Simulation summary

GaAlN2 (P3m1), +1% biaxial strain in the (0001) plane by PBE+D3(BJ) → hole mass (harmonic mean over directions) 0.558 m_e
ordered Sc$_{0.6}$In$_{0.4}$N (I4/mmm), uniaxially strained by +1.5% along [001] by r2SCAN → hole mass (harmonic mean over directions) 0.529 m_e
beta-Zn$_2$V$_2$O$_7$, [100] axis strained by -3.6%, remaining dimensions unchanged by LDA (remark: doubtful) → hole mass (harmonic mean over directions) 2.680 m_e
BaCaTi$_2$O$_6$ (Fm$\bar{3}$m), (111) in-plane biaxial strain of +1.5% by vdW-DF-cx (remark: doubtful: the result may have an error that comes from the set-up or the analysis) → hole mass (harmonic mean over directions) 1.251 m_e